| formula | case | theory | remark | ΔE_rxn for the ligand-uptake step [eV] |
|---|---|---|---|---|
| amorphous-phase Al2O3, θ(F) = 7.2 nm⁻² | reaction Al(OCH3)* + F* + CH3OH(g) → Al(OCH3)2* + HF(g) at a top Al atom (originally bonded to 2 O and 2 F), in-plane supercell area: 1.11 nm2 | r²SCAN+rVV10 | not checked against measurements; one patch of a glass that a learned potential made; the surface is metastable, as it has a lower form | 0.57 |
| chlorinated (-111) facet of m-HfO2 carrying 9.2 Cl per square nanometre | reaction Hf* + Cl* + HNMe2(g) → Hf(NMe2)* + HCl(g) at a top Hf atom (originally bonded to 4 O and 3 Cl), in-plane supercell area: 1.31 nm2 | RPBE//r²SCAN+rVV10 | not checked against measurements; includes the strain of a crowded layer; may include a rearrangement of the surface | -1.10 |